Simulation summary

Compound  Space group  System  experiment  Functional  Remark  Result
Zr36SiO36  No. 8  (130) slab  -  DFT (PBEsol)  -  surface energy 1.61 J/m2
Mo5O2S8  No. 63  -  -  the study of doping limits (r2SCAN+rVV10, against HSE06's band edges)  -  n-type doping limit below the conduction-band bottom -0.94 eV
Ag2GaAl2C  No. 164  -  -  DFT (r2SCAN)  -  formation energy -0.01 eV/atom
Ti3TaC4  Pm-3m  dilute O solute  -  DFT (r2SCAN)  -  heat of solution of O on C's site -5.18 eV; heat of solution of O on C's site at saturation -0.18 eV; change of volume by one atom of O on C's site -0.2 Å³
K3DyMgHfO6  P6322  (0001) surface  -  HSE06, as a correction to r2SCAN  4f levels left out  ionisation energy by HSE06 at the most stable face 1.84 eV; electron affinity by HSE06 -3.85 eV
KCa4Hg2GaC16  No. 156  -  -  r2SCAN+rVV10  -  volume 15.2 Å³/atom
Cs3SiB11H2  C2/m  -  -  r2SCAN+rVV10  -  density 3.76 g/cm³; energy above competing phases 24 meV/atom; cohesive energy 4.95 eV/atom
Gd2YO3ClF2  No. 164  -  -  r2SCAN+rVV10  -  formation energy -3.91 eV/atom
Li3Cd2SbO6  No. 70  H interstitial defect (H_i)  -  the study of a defect in DD-RSH-CAM (with r2SCAN's lattice and size correction)  -  formation energy of interstitial H⁺ at the valence-band top, from H2 gas, by DD-RSH-CAM -2.91 eV
YCoAl  Pnma  -  -  DFT (r2SCAN)  -  shear modulus 46 GPa; Young's modulus 116 GPa
rock-salt YBi  Fm-3m  -  -  DFT (r2SCAN)  -  volume 31.6 Å³/atom
trinickel nitride  No. 182  -  -  DFT (r2SCAN)  -  shear modulus 80 GPa; Young's modulus 213 GPa
lithium metathioborate  No. 122  -  -  DFT (r2SCAN)  -  electronic permittivity by r2SCAN 5.10
ScTi2Tc4  R-3m  (10-14) surface  -  DFT (r2SCAN)  -  surface energy 2.68 J/m2
Lu15TaW7TcO48  No. 1  -  -  DFT (r2SCAN)  -  magnetic moment 0.00 μB/atom
Zn15Hf16RuO48  No. 1  -  -  hybrid DFT (HSE06)  -  formation energy -2.69 eV/atom
Mn4Fe3CuAs4  No. 129  -  -  DFT (r2SCAN)  -  formation energy -0.28 eV/atom
KTi6C4O4  No. 11  -  -  DFT (r2SCAN)  -  formation energy -1.94 eV/atom
lanthanum yttriate  No. 148  gap: HSE06, wavelength: 589, thickness: 500  -  r2SCAN with independent particles and HSE06's gap, at long wavelengths  -  long-wave refractive index by independent particles 1.92; long-wave birefringence by independent particles 0.000
BiZr9Te17  No. 156  -  -  DFT (r2SCAN)  -  volume 32.1 Å³/atom
Mg6B14O26(SO4)  F23  -  -  r2SCAN, with faces that a learned potential relaxed and DFT didn't  -  formation energy of a 5 nm particle, from slabs that a learned potential relaxed and DFT didn't -2.527 eV per atom
La3GeC  Pnma  -  -  DFT (r2SCAN)  -  shear modulus 26 GPa; Young's modulus 68 GPa
Pd3Se  No. 63  -  -  DFT (PBEsol)  -  bulk modulus 135 GPa
Ni4O2(OH)3F  No. 10  -  -  r2SCAN+U  -  bulk modulus 99 GPa
ZrTaTc2  Fm-3m  (110) surface  -  DFT (r2SCAN)  -  surface energy 2.73 J/m2
CaYMgNbO6  P21  -  -  DFT (r2SCAN)  -  magnetic moment 0.00 μB/atom
KY3O4F2  No. 164  -  -  r2SCAN+rVV10  -  density 4.59 g/cm³; energy above competing phases 112 meV/atom; cohesive energy 6.43 eV/atom
CsTaMoSe2S2  No. 25  -  -  r2SCAN+rVV10  -  density 6.09 g/cm³; energy above competing phases -17 meV/atom; cohesive energy 5.01 eV/atom
tetragonal TlInSe2  I4/mcm  -  -  r2SCAN+rVV10  -  magnetic moment 0.00 μB/atom
Sr7Cu24PtO32  No. 35  -  -  r2SCAN+U  -  volume 13.2 Å³/atom
trisilicon tetranitride  No. 12  -  Si3N4 (β, P63/m): density = 3200 kg/m³  DFT (PBEsol)  -  density 2.98 g/cm³; energy above competing phases 89 meV/atom
CrO(PO4)  No. 85  -  -  DFT (r2SCAN)  -  density 3.35 g/cm³; energy above competing phases -6 meV/atom; cohesive energy 5.11 eV/atom